Q: What does r²SCAN+U give for monoclinic CmVO$_4$ (P2$_1$/c) (temperature: 600)?
A: The 4-phonon to total scattering rate ratio τ$_{4ph}$⁻¹/τ$_{tot}$⁻¹ for heat-carrying modes (phonon BTE, r2SCAN+U, 600 K) is 16.8 % and the Λ$_{50}$ (r2SCAN+U phonon BTE, 600 K) is 5.1 nm.